Calculated properties

Compound & Symmetry & System & Theory & Remark & Result \\
\hline
ordered SnS0.5Te0.25Se0.25 & Pm & (001) in-plane biaxial strain of -2.4% & rVV10 & doubtful: the gap is so narrow that the bands may be inverted & me* 0.30 m₀ \\
Hf2NbY & Pmm2 & - & PBE & - & electronic density of states near the Fermi level (within about 0.2 eV) 1.016 states/eV per atom; mean Fermi speed 2.694 10⁵ m/s \\
IrPd2NiGe2 & P-4m2 & +1.6% uniaxial strain along [001], other dimensions held & LDA & - & electronic density of states near the Fermi level (within about 0.2 eV) 0.393 states/eV per atom \\
ZrHfN2 & P4/mmm & - & PET-OMat-S (machine-learned potential) & - & elastic stiffness constant C44 101.7 GPa; VRH Poisson's ratio 0.274; polycrystalline longitudinal sound velocity 6.376 km s⁻¹; transverse sound velocity vt of the polycrystalline aggregate 3.560 km s⁻¹; θD^el 517.0 K \\